First-principles data

At the rev-vdW-DF2 level, Hf2GaP (Cmcm) shows a near-Fermi-level density of states (DOS, window half-width ≈ 0.2 eV) of 0.386 states/eV per atom.
According to rSCAN, Nb4GaGeC2 (P-6m2) has a near-Fermi-level density of states (DOS, window half-width ≈ 0.2 eV) of 0.368 states/eV per atom.
According to DFT (r2SCAN), MgHfZnGa (Pmmm) (+2.25% biaxial strain in the (010) plane) has a near-Fermi-level density of states (DOS, window half-width ≈ 0.2 eV) of 0.314 states/eV per atom, a mean carrier speed at the Fermi energy of 6.549 10⁵ m/s, an E_strain of 9.482 meV/atom and a mean in-plane stress σ∥ (positive = tensile) of 3.756 GPa.
According to rev-vdW-DF2, Ti2W2GeSi (P4mm) has a near-Fermi-level density of states (DOS, window half-width ≈ 0.2 eV) of 0.676 states/eV per atom.
At the DFT (r2SCAN) level, WPtAg (P4/nmm) (+2.4% biaxial strain in the (001) plane) shows a near-Fermi-level density of states (DOS, window half-width ≈ 0.2 eV) of 0.397 states/eV per atom, an E_strain of 20.25 meV/atom and a mean in-plane stress σ∥ (positive = tensile) of 7.848 GPa.
At the DFT (r2SCAN) level, Zn5InGe (P4/mmm) shows a near-Fermi-level density of states (DOS, window half-width ≈ 0.2 eV) of 0.304 states/eV per atom.
According to hybrid DFT (HSE06), Ba2Al4Si3Ge (P-4m2) has a near-Fermi-level density of states (DOS, window half-width ≈ 0.2 eV) of 0.296 states/eV per atom, a Hill-averaged shear modulus GH of 33.49 GPa, a Hill-averaged Young's modulus of 85.17 GPa, an elastic constant C11 of 91.66 GPa, an elastic constant C12 of 60.83 GPa and an elastic constant C13 of 32.70 GPa.
At the DFT (PBEsol) level, Ta2CN (P3m1) shows a near-Fermi-level density of states (DOS, window half-width ≈ 0.2 eV) of 0.587 states/eV per atom, a mean carrier speed at the Fermi energy of 3.474 10⁵ m/s, a direction-averaged Drude plasma frequency of 4.457 eV, a ħω_p,ab of 4.064 eV, a c-axis Drude plasma frequency of 5.154 eV and a direction-averaged resistivity scaling figure of merit (ρ0λ) of 11.08 10⁻¹⁶ Ω m².
According to AM05, Nb3Mo5 (P4mm) (remark: doubtful) has a near-Fermi-level density of states (DOS, window half-width ≈ 0.2 eV) of 0.544 states/eV per atom.
At the mTASK level, Ti3ZnAl3Si2 (P-62m) shows a near-Fermi-level density of states (DOS, window half-width ≈ 0.2 eV) of 0.605 states/eV per atom.
At the hybrid DFT (HSE06) level, NiGe (P4/nmm) (on the lattice of NiSi) shows a near-Fermi-level density of states (DOS, window half-width ≈ 0.2 eV) of 0.206 states/eV per atom and a mean carrier speed at the Fermi energy of 8.510 10⁵ m/s.
At the LAK level, Sc3ZnAl3Ge2 (P-62m) shows a near-Fermi-level density of states (DOS, window half-width ≈ 0.2 eV) of 0.427 states/eV per atom.
According to optB86b-vdW, Ti2AlN (P63/mmc) (-1% biaxial strain in the (0001) plane) has a near-Fermi-level density of states (DOS, window half-width ≈ 0.2 eV) of 0.465 states/eV per atom, an E_strain of 2.949 meV/atom and a mean in-plane stress σ∥ (positive = tensile) of -3.481 GPa.
According to r2SCAN+D3(BJ)-ATM, Zr3Nb3C4 (C2) has a near-Fermi-level density of states (DOS, window half-width ≈ 0.2 eV) of 0.604 states/eV per atom.
According to mBEEF, AgLa3Y2 (P4/mmm) has a near-Fermi-level density of states (DOS, window half-width ≈ 0.2 eV) of 1.535 states/eV per atom.
According to MS2, W2Ru3Pt3 (P-6m2) has a near-Fermi-level density of states (DOS, window half-width ≈ 0.2 eV) of 0.637 states/eV per atom.